- amorphous GaZnO_x (Ga/Zn = 5/1), Ga atom (bonded to 4 O; 3.70 Å from the defect) at an O vacancy holding one H (charge -1; as H on metal; the missing O was bonded to 3 Ga; nearest metals Ga at 1.6 Å, Ga at 1.7 Å, Ga at 2.1 Å, Ga at 3.2 Å and Ga at 3.6 Å): r2SCAN (remark: such values missed their lab check; a learned potential made the glass; metals trap two of the electrons) nuclear quadrupole coupling constant C_Q of ⁷¹Ga -34.4 MHz, EFG asymmetry parameter η 0.26